## Be7AlAsTe7 (Pmm2)
r²SCAN+rVV10 results
mean atomic volume: 22.5 Å^3/atom

## VSn2La12NaO24 (R3, no. 146), temperature: 300
PET-MAD, anharmonic (SCPH), static frequency at 300 K, on a structure that the potential relaxed and DFT didn't results
static SCPH frequency of the lowest zone-center optical mode at 300 K using an MLIP: 49 cm-1